Computed values

an O vacancy near the interface of orthorhombic Hf0.5Zr0.5O2(100) on amorphous Al2O3, 0.7 Å into the amorphous Al2O3 from interface 1 by HISS (remark: one site in one model; the same calculation in HSE06 missed its lab check) -> thermodynamic transition level (+1/0) with respect to the valence band maximum of orthorhombic Hf0.5Zr0.5O2 5.52 eV